Simulation summary

| compound | space group | system | theory | result |
|---|---|---|---|---|
| indium gold cobalt antimonide In3Au2Co2Sb3 | P3m1, no. 156 | - | DFT-r2SCAN | formation energy -0.04 eV/atom |
| Pb5S2Se2Te | C2/m, no. 12 | -2.25% uniaxial deformation along [010] | DFT-PBEsol | energy relative to the unstrained structure 6.578 meV/atom; uniaxial stress (tension positive) -3.407 GPa |
| chromium carbide Cr2C | Fddd, no. 70 | -1.5% equibiaxial strain in (001) | MACE-MPA-0 (machine-learned potential) | volume per atom 8.5 A^3/atom |
| C10H6As4O4 | Fmmm, no. 69 | - | r2SCAN+D3(BJ) | electronic DOS in a window of about ±0.4 eV centered on the Fermi energy 0.054 states/eV per atom |
| Br12OsS2 | C2/m, no. 12 | under 1 GPa pressure | HISS | maximum local spin moment 1.480 μ_B |
| LaInOSe2 | P4/nmm | - | MGGAC | theoretical direct gap E_g,dir 1.509 eV |
| ScI3 | Cmcm | - | HSE06+D3 | theoretical direct gap E_g,dir 2.679 eV; energy relative to the P63/m phase -13.80 meV/atom |
| ZnAu intermetallic | P4/mmm, no. 123 | same cell size and shape as TaAu | r2SCAN+rVV10 | electronic DOS in a window of about ±0.2 eV centered on the Fermi energy 0.288 states/eV per atom; ⟨v_F⟩ 12.30 10⁵ m/s |
| Ta4W5 | P-3m1 | - | PET-OMAD-S (machine-learned potential) | formation energy -0.09 eV/atom |
| As4S2TeSeCl4 | Cm | - | M06-SX | theoretical direct gap E_g,dir 2.129 eV |
| BGaMgSSe2Te | P1, no. 1 | - | DFT-PBEsol | volume per atom 23.5 A^3/atom |
| As3Ga2PSb2 | F-43m, no. 216 | - | DFT-PBEsol | volume per atom 27.2 A^3/atom |
| BaCu2EuF2Se2 | P4mm, no. 99 | - | mBEEF | maximum local spin moment 6.745 μ_B |
| BrHgI | Cmc2_1, no. 36 | under 4 GPa pressure | HSE06+D3 | volume per atom 29.2 A^3/atom |
| CaGe2P2 | R-3m | - | BLYP | theoretical band gap 0.00 eV |
| Ti2N2S | P-3m1 | - | TM | volume per atom 12.1 A^3/atom |